Simulation summary

Y6NiI10 [P-1]
functional: DFT-PBEsol
computed widest gap near the Fermi level: 0.306 eV
computed gap between filled and empty levels: 0.306 eV

MgTl2MnF6 [Fm-3m], Cl substituting for F, 1 in 18
functional: DD-RSH-CAM
computed widest gap near the Fermi level: 5.356 eV
computed gap between filled and empty levels: 5.356 eV
net spin moment of the cell: 15 μB
largest spin moment on one atom: 4.572 μB

MgCu2SiS4 [Pmn2_1], Pt at the Mg position, 1-in-4 replacement
functional: DFT-HSE06
computed widest gap near the Fermi level: 1.836 eV
computed gap between filled and empty levels: 0.631 eV
observed: undoped MgCu2SiS4 (orthorhombic, Pmn21): band gap 3.2 eV

RuTlF6 [R-3], Co at the Ru position, 1-in-4 replacement
functional: DFT-HSE06
remark: doubtful
computed widest gap near the Fermi level: 0.808 eV